Relaxed structures from a DFT study of N on Sb's site in Al8SbAs7 (F-43m)

They can include metastable forms and reference structures, such as a clean host or a free molecule. Learned potentials proposed many of the starting structures, and made any amorphous part.

A periodic cell (Al32As28NSb3), relaxed in r2SCAN:
64
Lattice="0 11.485 0 -11.485 0 0 0 0 11.485" pbc="T T T"
N -11.481 0.005 -0.001
As -8.731 2.757 0.009
Sb -5.75 5.74 -0.001
Al -10.322 1.168 1.171
Al -1.173 10.317 1.164
Al -4.296 1.429 1.425
Al -1.433 4.287 1.427
Al -10.06 7.193 1.426
Al -7.202 10.055 1.429
Al -7.297 4.191 1.485
Al -4.2 7.289 1.478
As -8.732 0.005 2.756
As -2.759 0 2.753
As 0.001 2.759 2.757
As -0.004 8.73 2.753
As -5.743 2.86 2.859
As -8.629 5.746 2.86
As -2.863 5.742 2.858
As -5.746 8.626 2.859
Al -7.296 1.483 4.192
Al -10.007 4.194 4.194
Al -1.484 7.291 4.194
Al -4.198 10.007 4.195
Al -1.432 1.429 4.291
Al -4.313 4.311 4.307
Al -7.178 7.176 4.307
Al -10.06 10.057 4.29
Sb -5.751 0 5.742
As -0.003 0.001 5.742
As -8.627 2.862 5.743
As -2.866 2.861 5.738
As -5.745 5.744 5.739
Sb -0.006 5.74 5.742
As -8.628 8.623 5.738
As -2.863 8.626 5.743
Al -10.061 1.428 7.198
Al -7.178 4.311 7.173
Al -4.313 7.176 7.173
Al -1.433 10.057 7.196
Al -4.2 1.482 7.287
Al -1.49 4.192 7.292
Al -10.007 7.289 7.288
Al -7.296 9.998 7.292
As -5.747 2.863 8.621
As -8.626 5.742 8.622
As -2.865 5.746 8.624
As -5.742 8.624 8.625
As -2.763 0.007 8.725
As -0.015 2.757 8.727
As -11.483 8.726 8.724
As -8.732 11.473 8.726
Al -4.198 4.195 10.002
Al -7.295 7.292 10.002
Al -7.203 1.429 10.054
Al -10.06 4.287 10.055
Al -1.431 7.194 10.055
Al -4.296 10.059 10.056
Al -1.173 1.162 10.319
Al -10.327 10.315 10.317
As -5.749 0.001 11.483
As -2.761 2.757 11.477
As -0.004 5.742 11.483
As -8.733 8.729 11.477
As -2.761 8.728 11.483

A periodic cell (Al32As28NSb3, charge +2), relaxed in r2SCAN with forces of up to 0.11 eV/Å left:
64
Lattice="0 11.485 0 -11.485 0 0 0 0 11.485" pbc="T T T"
As -5.791 0.004 0.05
As -8.733 2.724 0.05
Sb -5.724 5.724 0.005
As -0.003 5.765 0.018
As -2.761 8.725 0.019
Al -10.432 1.149 1.092
Al -1.189 10.39 1.074
Al -9.937 7.195 1.31
Al -7.235 9.923 1.341
Al -4.278 1.421 1.423
Al -1.414 4.287 1.424
Al -7.305 4.211 1.475
Al -4.215 7.303 1.476
As -11.095 9.063 2.504
As -9.237 10.934 2.532
As -2.741 0.008 2.747
As -0.001 2.747 2.755
As -5.682 2.931 2.832
As -8.614 5.769 2.849
As -2.836 5.778 2.839
As -5.768 8.622 2.86
Al -9.995 4.199 4.129
Al -4.186 10.007 4.133
Al -1.451 1.454 4.292
Al -4.279 4.369 4.336
Al -7.178 7.178 4.316
Al -1.592 7.11 4.436
Al -6.893 1.801 4.565
Al -10.119 10.075 4.633
As -2.876 2.876 5.749
As -2.88 8.661 5.746
As -8.655 2.893 5.752
Sb -11.411 5.692 5.782
As -5.753 5.761 5.754
As -8.617 8.58 5.824
Sb -5.697 11.401 5.791
As -0.09 0.067 5.85
Al -10.061 1.453 7.245
Al -7.169 4.323 7.199
Al -4.31 7.172 7.184
Al -4.197 1.49 7.31
Al -1.495 4.196 7.305
Al -7.306 9.996 7.35
Al -1.482 10.061 7.258
Al -10.01 7.263 7.365
As -5.757 2.855 8.63
As -8.625 5.697 8.647
As -2.862 5.751 8.624
As -5.711 8.626 8.62
As -8.726 0.013 8.727
As -0.01 2.797 8.735
As -0.031 8.716 8.727
As -2.821 0.001 8.753
Al -7.22 7.224 9.938
Al -4.198 4.195 9.997
Al -7.203 1.431 10.074
Al -10.062 4.278 10.105
Al -1.445 7.189 10.067
Al -4.328 10.058 10.105
Al -1.217 1.202 10.254
Al -10.351 10.329 10.262
As -8.681 8.674 11.296
N -0.061 0.038 11.37
As -2.768 2.776 11.478

A periodic cell (Al32As28NSb3, charge -2), relaxed in r2SCAN:
64
Lattice="0 11.485 0 -11.485 0 0 0 0 11.485" pbc="T T T"
As -8.723 2.765 0.011
As -2.761 8.728 0.019
N -0.01 11.479 0.004
Al -10.335 1.155 1.167
Al -1.174 10.315 1.165
Al -4.277 1.442 1.437
Al -1.434 4.269 1.427
Al -10.047 7.211 1.437
Al -7.22 10.054 1.427
Al -7.312 4.178 1.497
Al -4.201 7.289 1.488
As -8.727 0.028 2.76
As -11.461 2.762 2.76
As -0.023 8.73 2.754
As -2.759 11.466 2.754
As -5.739 2.856 2.863
As -2.86 5.733 2.855
As -8.633 5.75 2.864
As -5.755 8.629 2.856
Al -7.306 1.479 4.186
Al -10.011 4.183 4.187
Al -1.493 7.29 4.194
Al -4.199 9.997 4.195
Al -1.443 1.442 4.272
Al -4.303 4.292 4.298
Al -7.197 7.187 4.298
Al -10.047 10.046 4.272
As -11.483 0.006 5.735
Sb -5.751 0 5.744
As -8.622 2.867 5.741
As -2.869 2.857 5.732
Sb -0.006 5.739 5.744
As -5.733 5.756 5.727
As -8.632 8.621 5.733
As -2.86 8.629 5.751
Al -10.05 1.439 7.209
Al -7.173 4.316 7.167
Al -4.303 7.187 7.191
Al -1.433 10.056 7.213
Al -4.189 1.478 7.298
Al -1.503 4.174 7.308
Al -10.011 7.299 7.298
Al -7.315 9.987 7.308
As -5.744 2.868 8.615
As -8.622 5.744 8.615
As -2.869 5.751 8.626
As -5.738 8.621 8.626
As -2.765 0.028 8.722
As -0.017 2.761 8.721
As -11.461 8.723 8.721
As -8.728 11.472 8.722
Al -7.214 1.441 10.044
Al -4.191 4.186 10.006
Al -10.049 4.275 10.044
Al -1.444 7.213 10.042
Al -7.304 7.298 10.005
Al -4.277 10.045 10.043
Al -1.179 1.155 10.336
Al -10.334 10.309 10.337
As -5.741 0.006 11.478
As -2.769 2.765 11.456
Sb -5.75 5.741 11.482
As 0.001 5.749 11.477
As -8.724 8.72 11.456

A periodic cell (Al32As28NSb3, charge -1, atomic moments summing to 0.3 μB), relaxed in r2SCAN:
64
Lattice="0 11.485 0 -11.485 0 0 0 0 11.485" pbc="T T T"
As -8.721 2.768 0.007
Sb -5.742 5.743 0.004
As -2.764 8.724 0.004
N -0.008 11.482 0.005
Al -10.333 1.16 1.174
Al -1.172 10.315 1.168
Al -4.291 1.439 1.431
Al -1.431 4.285 1.426
Al -10.05 7.198 1.431
Al -7.204 10.059 1.426
Al -7.295 4.196 1.481
Al -4.203 7.287 1.477
As -8.722 0.013 2.766
As -2.763 -0.001 2.761
As -11.476 2.768 2.767
As -0.006 8.723 2.763
As -5.747 2.862 2.864
As -8.628 5.745 2.866
As -2.86 5.743 2.858
As -5.746 8.63 2.858
Al -7.291 1.472 4.201
Al -10.016 4.196 4.199
Al -1.478 7.285 4.203
Al -4.203 10.011 4.2
Al -1.432 1.437 4.29
Al -4.309 4.307 4.306
Al -7.183 7.183 4.308
Al -10.054 10.057 4.289
As -11.484 0.006 5.744
Sb -5.742 0.001 5.743
As -8.623 2.867 5.74
As -2.866 2.863 5.743
Sb 0.001 5.742 5.741
As -5.74 5.751 5.738
As -8.629 8.625 5.743
As -2.862 8.629 5.743
Al -10.054 1.436 7.203
Al -7.176 4.316 7.174
Al -4.31 7.182 7.182
Al -1.431 10.058 7.201
Al -4.2 1.473 7.29
Al -1.483 4.196 7.293
Al -10.019 7.289 7.287
Al -7.295 10.008 7.293
As -5.742 2.867 8.621
As -2.868 5.745 8.626
As -8.625 5.751 8.621
As -5.747 8.625 8.627
As -2.766 0.015 8.721
As -0.012 2.766 8.721
As -11.475 8.722 8.719
As -8.725 11.477 8.722
Al -4.203 4.198 10.016
Al -1.433 7.199 10.049
Al -7.289 7.285 10.018
Al -7.203 1.435 10.051
Al -10.055 4.287 10.051
Al -4.29 10.057 10.05
Al -1.173 1.155 10.341
Al -10.338 10.312 10.339
As -5.743 0.006 11.482
As -2.771 2.769 11.472
As 0.001 5.747 11.482
As -8.719 8.719 11.472

A periodic cell (Al64As56NSb7), relaxed in r2SCAN:
128
Lattice="-11.485 0 11.485 0 11.485 11.485 -11.485 11.485 0" pbc="T T T"
N 0.001 0 -0.001
As -8.726 11.487 2.76
As -5.731 2.867 2.868
As -2.869 5.73 2.869
As -8.618 5.753 2.867
As -5.755 8.616 2.868
Al -4.311 4.309 4.31
Al -7.176 7.174 4.309
Al -10.052 10.05 4.286
Al -12.921 12.92 4.285
As -2.869 2.867 5.731
As -5.743 5.743 5.742
As -14.348 8.622 5.737
As -8.618 8.617 5.731
As -11.487 11.485 5.726
As -8.623 14.347 5.737
As -8.617 2.868 5.753
As -2.868 8.616 5.755
Al -7.176 4.31 7.174
Al -9.994 7.233 7.234
Al -4.31 7.175 7.176
Al -7.234 9.993 7.234
Al -12.911 10.059 7.169
Al -10.061 12.909 7.168
Al -15.736 12.976 7.234
Al -12.977 15.735 7.234
As -5.754 2.868 8.616
As -14.348 5.737 8.623
As -8.617 5.731 8.617
As -2.868 5.754 8.618
As -17.233 8.622 8.623
As -11.494 8.612 8.612
As -5.731 8.617 8.617
As -14.358 11.476 8.613
As -8.614 11.492 8.612
As -5.739 14.346 8.623
As -11.478 14.356 8.612
As -8.623 17.232 8.623
As 0.002 8.725 8.725
As -2.76 11.487 8.725
Al -7.234 7.234 9.993
Al -9.991 9.989 9.989
Al -18.685 12.92 10.049
Al -12.981 12.98 9.99
Al -15.737 15.736 9.993
Al -10.051 4.286 10.05
Al -12.911 7.169 10.06
Al -15.801 10.059 10.06
Al -4.287 10.05 10.05
Al -7.17 12.909 10.059
Al -10.06 15.799 10.059
Al -12.92 18.683 10.05
As -11.487 5.724 11.485
As -14.358 8.612 11.478
As -8.614 8.611 11.492
As -2.762 8.724 11.487
As -17.245 11.485 11.484
Sb -11.486 11.484 11.485
As -5.727 11.485 11.486
As -20.21 14.245 11.488
As -2.761 14.245 11.482
As -14.36 14.356 11.492
As -8.614 14.356 11.477
Sb -17.228 17.227 11.504
As -11.486 17.242 11.485
As -8.725 20.209 11.483
Al -21.801 12.654 12.654
Al -12.656 21.799 12.655
Al -12.921 4.285 12.92
Al -10.061 7.168 12.91
Al -18.684 10.05 12.92
Al -7.17 10.059 12.909
Al -15.803 12.909 12.91
Al -4.286 12.919 12.92
Al -12.912 15.799 12.909
Al -10.051 18.683 12.919
Al -15.737 7.233 12.977
Al -12.981 9.989 12.981
Al -9.991 12.98 12.981
Al -18.776 15.679 12.97
Al -7.235 15.735 12.976
Al -15.68 18.775 12.969
As -22.967 14.245 14.245
As -11.488 20.208 14.245
As -14.246 22.966 14.245
As -8.623 5.737 14.348
As -5.738 8.622 14.347
As -17.234 14.347 14.348
As -14.348 17.232 14.347
As -11.478 8.611 14.357
As -14.359 11.492 14.357
As -8.614 11.476 14.357
As -11.494 14.356 14.357
Al -12.977 7.233 15.736
Al -15.736 9.993 15.736
Al -18.777 12.968 15.68
Al -7.234 12.975 15.736
Al -21.486 15.679 15.679
Al -9.995 15.735 15.736
Al -12.97 18.775 15.679
Al -15.68 21.485 15.679
Al -10.061 10.059 15.8
Al -12.911 12.909 15.801
Al -15.796 15.795 15.796
Al -18.66 18.659 15.796
As -8.623 8.623 17.233
Sb -17.228 11.504 17.228
As -11.484 11.485 17.245
As -14.348 14.346 17.233
Sb -22.952 17.227 17.228
As -17.228 17.227 17.228
Sb -11.505 17.227 17.227
Sb -17.228 22.95 17.227
Al -12.92 10.05 18.684
Al -10.05 12.92 18.684
Al -18.66 15.795 18.659
Al -15.796 18.659 18.66
Al -15.68 12.968 18.777
Al -12.97 15.679 18.776
Al -21.487 18.775 18.776
Al -18.776 21.485 18.776
As -11.488 14.245 20.21
As -20.21 22.967 20.21
Al -15.68 15.679 21.486
Al -18.776 18.775 21.487
Al -12.654 12.655 21.8
Al -21.801 21.801 21.801
Sb -17.228 17.227 22.952

A periodic cell (Al32As28NSb3), relaxed in HSE06 with forces of up to 0.10 eV/Å left:
64
Lattice="0 11.485 0 -11.485 0 0 0 0 11.485" pbc="T T T"
N -11.481 0.005 -0.001
As -8.731 2.757 0.01
Sb -5.75 5.74 -0.001
As -2.761 8.728 -0.001
Al -10.326 1.165 1.168
Al -1.169 10.32 1.161
Al -4.296 1.429 1.425
Al -1.434 4.287 1.427
Al -10.06 7.193 1.426
Al -7.202 10.055 1.429
Al -7.294 4.195 1.482
Al -4.204 7.285 1.475
As -8.732 0.006 2.756
As -2.759 0 2.753
As -11.483 2.759 2.757
As -0.005 8.73 2.753
As -5.743 2.86 2.859
As -8.629 5.745 2.86
As -2.863 5.743 2.858
As -5.745 8.627 2.859
Al -7.293 1.479 4.196
Al -10.01 4.197 4.197
Al -1.481 7.288 4.198
Al -4.202 10.01 4.198
Al -1.432 1.429 4.291
Al -4.313 4.311 4.307
Al -7.178 7.176 4.307
Al -10.06 10.057 4.29
Sb -5.751 0 5.742
As -0.003 0.001 5.742
As -8.627 2.862 5.742
As -2.866 2.861 5.739
As -5.745 5.744 5.739
Sb -0.006 5.74 5.742
As -8.628 8.623 5.739
As -2.863 8.626 5.742
Al -10.061 1.428 7.198
Al -7.178 4.311 7.173
Al -4.313 7.176 7.173
Al -1.433 10.057 7.196
Al -4.204 1.478 7.284
Al -1.486 4.195 7.289
Al -10.01 7.285 7.285
Al -7.293 10.002 7.289
As -5.746 2.863 8.621
As -8.626 5.743 8.622
As -2.865 5.746 8.624
As -5.743 8.624 8.625
As -2.763 0.008 8.725
As -0.016 2.757 8.727
As -11.482 8.727 8.723
As -8.732 11.472 8.726
Al -4.202 4.198 10.006
Al -7.292 7.288 10.006
Al -7.203 1.429 10.054
Al -10.06 4.287 10.055
Al -1.431 7.194 10.055
Al -4.296 10.059 10.056
Al -1.169 1.158 10.323
Al -10.33 10.318 10.321
As -5.749 0.001 11.483
As -2.761 2.757 11.476
As -0.004 5.742 11.483
As -8.733 8.729 11.476

A periodic cell (Al32As28NSb3, charge +2), relaxed in HSE06 with forces of up to 0.15 eV/Å left:
64
Lattice="0 11.485 0 -11.485 0 0 0 0 11.485" pbc="T T T"
As -5.794 0.006 0.048
Sb -5.721 5.727 0.004
As -0.004 5.763 0.019
As -2.76 8.726 0.024
As -8.735 2.724 0.053
Al -10.435 1.145 1.086
Al -1.186 10.392 1.068
Al -9.936 7.206 1.299
Al -7.24 9.919 1.331
Al -4.273 1.417 1.422
Al -1.411 4.279 1.425
Al -7.311 4.216 1.478
Al -4.217 7.309 1.484
As -11.086 9.079 2.499
As -9.25 10.919 2.522
As -2.732 0.009 2.74
As -11.484 2.739 2.751
As -5.684 2.929 2.824
As -8.62 5.78 2.843
As -2.833 5.775 2.836
As -5.778 8.626 2.86
Al -9.993 4.198 4.118
Al -4.184 10.007 4.118
Al -1.455 1.457 4.285
Al -4.274 4.361 4.328
Al -7.17 7.166 4.315
Al -1.616 7.095 4.46
Al -6.88 1.819 4.588
Al -10.129 10.079 4.638
As -2.874 2.875 5.748
As -8.669 2.898 5.757
Sb -11.4 5.686 5.788
As -5.742 5.749 5.754
As -8.61 8.579 5.808
As -2.89 8.675 5.75
Sb -5.686 11.384 5.803
As -0.099 0.081 5.856
Al -7.171 4.321 7.198
Al -4.309 7.172 7.186
Al -10.059 1.449 7.258
Al -4.196 1.497 7.313
Al -1.502 4.196 7.307
Al -1.476 10.058 7.262
Al -10.003 7.276 7.364
Al -7.311 9.985 7.356
As -5.757 2.859 8.63
As -8.633 5.692 8.641
As -2.864 5.753 8.627
As -5.701 8.631 8.623
As -8.722 0.009 8.739
As -2.816 0.005 8.747
As -0.016 2.799 8.735
As -0.03 8.714 8.735
Al -7.222 7.223 9.926
Al -4.195 4.192 9.997
Al -7.205 1.438 10.076
Al -10.063 4.273 10.107
Al -1.448 7.19 10.072
Al -4.319 10.064 10.109
Al -1.216 1.2 10.254
Al -10.355 10.33 10.266
As -8.678 8.675 11.28
N -0.063 0.04 11.368
As -2.766 2.773 11.479

A periodic cell (Al32As28NSb3, charge -2), relaxed in HSE06:
64
Lattice="0 11.485 0 -11.485 0 0 0 0 11.485" pbc="T T T"
As -8.721 2.769 0.006
As -2.765 8.725 0.014
N -0.012 11.477 0.006
Al -10.338 1.151 1.166
Al -1.174 10.315 1.163
Al -4.281 1.442 1.436
Al -1.435 4.272 1.427
Al -10.048 7.208 1.436
Al -7.217 10.054 1.427
Al -7.304 4.185 1.485
Al -4.206 7.284 1.481
As -8.724 0.023 2.764
As -11.466 2.766 2.764
As -0.019 8.727 2.757
As -2.762 11.47 2.757
As -5.743 2.859 2.864
As -8.63 5.746 2.864
As -2.862 5.737 2.857
As -5.753 8.628 2.857
Al -7.3 1.472 4.192
Al -10.018 4.189 4.192
Al -1.486 7.284 4.2
Al -4.205 10.003 4.2
Al -1.441 1.441 4.275
Al -4.304 4.294 4.3
Al -7.195 7.185 4.3
Al -10.049 10.048 4.276
Sb -5.747 0.001 5.742
As 0.001 0.005 5.737
As -8.621 2.868 5.737
As -2.867 2.859 5.736
Sb -0.003 5.742 5.742
As -5.736 5.754 5.73
As -8.63 8.622 5.736
As -2.862 8.627 5.747
Al -10.05 1.439 7.206
Al -7.174 4.315 7.168
Al -4.305 7.184 7.189
Al -1.434 10.055 7.211
Al -4.195 1.472 7.293
Al -1.491 4.183 7.3
Al -10.017 7.295 7.292
Al -7.306 9.999 7.3
As -5.742 2.867 8.615
As -8.622 5.748 8.614
As -2.868 5.747 8.624
As -5.742 8.621 8.623
As -2.769 0.023 8.718
As -0.013 2.764 8.718
As -11.466 8.72 8.718
As -8.725 11.477 8.719
Al -7.212 1.44 10.045
Al -4.199 4.192 10.012
Al -10.049 4.278 10.044
Al -1.442 7.209 10.044
Al -7.297 7.291 10.012
Al -4.28 10.047 10.043
Al -1.179 1.152 10.341
Al -10.337 10.31 10.341
As -5.742 0.005 11.479
As -2.774 2.769 11.459
Sb -5.747 5.743 11.483
As 0.001 5.747 11.479
As -8.72 8.715 11.46

A periodic cell (Al32As28NSb3, charge -1, net moment 1 μB), relaxed in HSE06:
64
Lattice="0 11.485 0 -11.485 0 0 0 0 11.485" pbc="T T T"
As -8.719 2.771 0.019
As -2.767 8.724 0.011
N -0.009 11.481 0.004
Al -10.338 1.158 1.168
Al -1.169 10.317 1.162
Al -4.283 1.437 1.427
Al -1.429 4.28 1.427
Al -10.054 7.207 1.428
Al -7.209 10.059 1.426
Al -7.288 4.199 1.483
Al -4.205 7.285 1.479
As -8.723 0.022 2.763
As -11.467 2.77 2.766
As -0.013 8.728 2.763
As -2.762 11.476 2.76
As -5.741 2.858 2.864
As -8.631 5.746 2.862
As -2.86 5.741 2.859
As -5.748 8.63 2.859
Al -7.293 1.475 4.201
Al -10.014 4.198 4.204
Al -1.48 7.287 4.201
Al -4.202 10.009 4.202
Al -1.429 1.437 4.281
Al -4.31 4.307 4.308
Al -7.183 7.18 4.306
Al -10.053 10.061 4.282
Sb -5.744 0.004 5.744
As 0 0.006 5.741
As -8.627 2.861 5.746
As -2.864 2.86 5.739
Sb -0.001 5.748 5.745
As -5.741 5.75 5.739
As -8.627 8.626 5.739
As -2.859 8.629 5.746
Al -10.058 1.432 7.211
Al -7.176 4.313 7.173
Al -4.308 7.181 7.181
Al -1.429 10.06 7.207
Al -4.2 1.477 7.291
Al -1.484 4.197 7.29
Al -10.011 7.289 7.29
Al -7.294 10.006 7.293
As -5.748 2.864 8.623
As -8.624 5.742 8.624
As -2.864 5.747 8.628
As -5.741 8.626 8.626
As -2.765 0.021 8.721
As -0.022 2.765 8.721
As -11.47 8.721 8.717
As -8.726 11.468 8.724
Al -4.204 4.198 10.012
Al -7.291 7.288 10.011
Al -7.212 1.433 10.055
Al -10.057 4.278 10.054
Al -1.43 7.206 10.053
Al -4.284 10.06 10.052
Al -1.173 1.153 10.345
Al -10.342 10.311 10.344
As -5.744 0.005 11.483
As -2.769 2.772 11.466
Sb -5.745 5.747 11.479
As 0.001 5.745 11.482
As -8.718 8.72 11.468

A periodic cell (Al32As28NSb3), relaxed in DD-RSH-CAM:
64
Lattice="0 11.485 0 -11.485 0 0 0 0 11.485" pbc="T T T"
As -8.733 2.757 0.003
As -2.761 2.757 0
Sb -5.745 5.743 0
As -8.732 8.727 -0.001
Al -10.331 1.157 1.16
Al -1.167 10.322 1.164
Al -4.299 1.431 1.429
Al -1.433 4.29 1.429
Al -10.06 7.19 1.429
Al -7.2 10.057 1.428
Al -7.296 4.193 1.48
Al -4.198 7.291 1.478
As -8.732 0.001 2.755
As -2.761 0.006 2.755
As -0.003 2.756 2.754
As -11.484 8.728 2.756
As -5.746 2.863 2.861
As -8.626 5.744 2.861
As -2.865 5.742 2.859
As -5.748 8.624 2.858
Al -7.294 1.479 4.195
Al -10.01 4.195 4.193
Al -1.484 7.289 4.194
Al -4.201 10.005 4.193
Al -1.432 1.43 4.292
Al -4.314 4.31 4.309
Al -7.178 7.175 4.309
Al -10.06 10.057 4.292
Sb -5.745 0 5.742
As -0.004 0.001 5.741
As -8.626 2.865 5.74
As -2.866 2.861 5.739
As -5.745 5.744 5.74
Sb -0.004 5.743 5.743
As -8.628 8.623 5.739
As -2.866 8.624 5.74
Al -10.059 1.429 7.193
Al -7.178 4.311 7.172
Al -4.314 7.175 7.173
Al -1.434 10.054 7.193
Al -4.198 1.481 7.291
Al -1.487 4.193 7.29
Al -10.01 7.291 7.29
Al -7.297 10.002 7.289
As -5.748 2.863 8.621
As -8.627 5.742 8.62
As -2.866 5.744 8.621
As -5.746 8.623 8.621
As -0.007 2.758 8.725
As -0.005 8.73 8.729
As -8.731 11.482 8.725
As -2.759 11.483 8.727
Al -4.199 4.194 10.003
Al -7.295 7.289 10.003
Al -7.2 1.428 10.056
Al -10.06 4.289 10.055
Al -1.433 7.191 10.054
Al -4.299 10.055 10.053
Al -1.167 1.16 10.325
Al -10.329 10.323 10.326
As -5.745 0.001 11.483
N -0.003 0.002 11.481
As -0.003 5.743 11.483
As -2.758 8.731 11.477

A periodic cell (Al32As28NSb3, charge +2), relaxed in DD-RSH-CAM:
64
Lattice="0 11.485 0 -11.485 0 0 0 0 11.485" pbc="T T T"
As -5.792 0.006 0.05
As -8.738 2.723 0.049
Sb -5.722 5.724 0.007
As -0.005 5.765 0.019
As -2.757 8.73 0.023
Al -10.439 1.14 1.081
Al -1.18 10.399 1.063
Al -9.935 7.203 1.302
Al -7.238 9.918 1.332
Al -4.276 1.419 1.424
Al -1.412 4.28 1.425
Al -7.312 4.213 1.475
Al -4.216 7.309 1.479
As -11.074 9.089 2.489
As -9.248 10.922 2.517
As -2.731 0.009 2.739
As -11.483 2.737 2.749
As -5.685 2.932 2.826
As -8.618 5.775 2.846
As -2.837 5.774 2.835
As -5.773 8.625 2.86
Al -9.995 4.195 4.119
Al -4.185 10.011 4.121
Al -1.452 1.455 4.289
Al -4.277 4.363 4.33
Al -7.174 7.172 4.314
Al -1.617 7.083 4.464
Al -6.884 1.809 4.58
Al -10.124 10.08 4.635
As -2.874 2.875 5.747
As -2.889 8.67 5.746
As -8.664 2.896 5.754
Sb -11.401 5.684 5.789
As -5.747 5.754 5.751
As -8.611 8.58 5.816
Sb -5.687 11.389 5.804
As -0.096 0.076 5.858
Al -7.17 4.322 7.197
Al -4.311 7.171 7.184
Al -10.06 1.454 7.255
Al -4.193 1.493 7.313
Al -1.498 4.193 7.307
Al -1.482 10.059 7.261
Al -10.007 7.273 7.367
Al -7.31 9.99 7.357
As -5.756 2.858 8.629
As -8.628 5.694 8.642
As -2.863 5.751 8.624
As -5.705 8.627 8.621
As -8.728 0.011 8.738
As -0.015 2.797 8.741
As -0.032 8.72 8.734
As -2.815 0.007 8.755
Al -7.221 7.222 9.932
Al -4.197 4.194 9.998
Al -7.204 1.435 10.075
Al -10.063 4.278 10.107
Al -1.448 7.19 10.07
Al -4.323 10.061 10.108
Al -1.21 1.196 10.262
Al -10.361 10.337 10.273
As -8.682 8.677 11.281
N -0.062 0.041 11.37
As -2.766 2.772 11.478

A periodic cell (Al32As28NSb3, charge -2), relaxed in DD-RSH-CAM with forces of up to 0.14 eV/Å left:
64
Lattice="0 11.485 0 -11.485 0 0 0 0 11.485" pbc="T T T"
As -8.723 2.765 0.013
As -2.761 8.728 0.021
N -0.01 11.479 0.004
Al -10.341 1.149 1.161
Al -1.169 10.32 1.159
Al -4.277 1.442 1.437
Al -1.434 4.269 1.427
Al -10.047 7.211 1.437
Al -7.22 10.054 1.428
Al -7.306 4.184 1.491
Al -4.207 7.282 1.482
As -8.727 0.031 2.76
As -11.459 2.762 2.76
As -0.025 8.73 2.754
As -2.759 11.464 2.754
As -5.741 2.856 2.863
As -8.633 5.748 2.864
As -2.86 5.736 2.855
As -5.753 8.629 2.856
Al -7.3 1.472 4.192
Al -10.017 4.189 4.193
Al -1.487 7.284 4.201
Al -4.206 10.003 4.202
Al -1.443 1.442 4.273
Al -4.303 4.292 4.298
Al -7.197 7.187 4.298
Al -10.048 10.046 4.272
As -11.484 0.006 5.735
Sb -5.751 0 5.744
As -8.622 2.867 5.738
As -2.869 2.857 5.734
Sb -0.006 5.739 5.744
As -5.733 5.756 5.728
As -8.632 8.621 5.734
As -2.86 8.629 5.748
Al -10.05 1.439 7.209
Al -7.173 4.316 7.167
Al -4.303 7.187 7.191
Al -1.434 10.055 7.214
Al -4.196 1.472 7.292
Al -1.497 4.18 7.302
Al -10.018 7.292 7.292
Al -7.309 9.993 7.302
As -5.742 2.868 8.615
As -8.621 5.747 8.615
As -2.869 5.749 8.626
As -5.74 8.621 8.626
As -2.765 0.03 8.722
As -0.019 2.761 8.721
As -11.459 8.724 8.721
As -8.728 11.47 8.722
Al -7.214 1.441 10.044
Al -4.198 4.192 10.012
Al -10.049 4.275 10.044
Al -1.444 7.213 10.042
Al -7.298 7.292 10.011
Al -4.277 10.045 10.043
Al -1.173 1.149 10.343
Al -10.341 10.315 10.343
As -5.741 0.005 11.478
As -2.769 2.765 11.454
Sb -5.75 5.741 11.482
As 0.001 5.749 11.477
As -8.724 8.72 11.454

A periodic cell (Al32As28NSb3, charge -1, net moment 1 μB), relaxed in DD-RSH-CAM:
64
Lattice="0 11.485 0 -11.485 0 0 0 0 11.485" pbc="T T T"
As -8.722 2.768 0.02
As -2.764 8.727 0.01
N -0.009 11.481 0.004
Al -10.343 1.151 1.163
Al -1.165 10.322 1.158
Al -4.282 1.436 1.426
Al -1.429 4.279 1.427
Al -10.055 7.207 1.428
Al -7.21 10.06 1.426
Al -7.292 4.195 1.485
Al -4.2 7.29 1.482
As -8.726 0.022 2.76
As -11.467 2.767 2.762
As -0.012 8.731 2.76
As -2.76 11.477 2.758
As -5.74 2.858 2.863
As -8.631 5.748 2.861
As -2.86 5.74 2.859
As -5.749 8.63 2.858
Al -7.297 1.477 4.197
Al -10.012 4.193 4.2
Al -1.482 7.291 4.197
Al -4.198 10.007 4.197
Al -1.429 1.436 4.28
Al -4.31 4.307 4.308
Al -7.183 7.18 4.306
Al -10.054 10.062 4.282
Sb -5.744 0.004 5.743
As 0 0.006 5.741
As -8.627 2.861 5.748
As -2.864 2.86 5.738
Sb -0.001 5.748 5.744
As -5.741 5.75 5.739
As -8.628 8.626 5.738
As -2.858 8.63 5.748
Al -10.059 1.431 7.212
Al -7.177 4.313 7.173
Al -4.308 7.181 7.181
Al -1.428 10.061 7.208
Al -4.197 1.479 7.295
Al -1.486 4.193 7.293
Al -10.009 7.293 7.295
Al -7.297 10.004 7.296
As -5.75 2.863 8.624
As -8.625 5.74 8.624
As -2.863 5.749 8.628
As -5.739 8.626 8.627
As -2.762 0.021 8.724
As -0.022 2.763 8.724
As -11.469 8.725 8.721
As -8.728 11.468 8.727
Al -4.2 4.193 10.01
Al -7.296 7.292 10.009
Al -7.213 1.432 10.056
Al -10.057 4.277 10.055
Al -1.429 7.207 10.053
Al -4.284 10.061 10.052
Al -1.168 1.147 10.35
Al -10.347 10.316 10.348
As -5.744 0.005 11.483
As -2.765 2.768 11.466
Sb -5.745 5.747 11.48
As 0.001 5.745 11.482
As -8.722 8.724 11.468
